Simulation summary

When C at the Ir(111)/TaN(0001) coincidence interface with N-terminated WC-type TaN (areal solute density 1/1.02 nm⁻², commensurate 16:13 surface cells, θ = 13.9°, ε(TaN) = 2.7%, 2.7%) is calculated with RPBE (remark: not checked against measurements; an idealized interface, with no sites tried inside the TaN), the ΔE_seg for the lowest-energy segregation site, bulk Ir interstitial reference (negative = attractive) is -1.77 eV.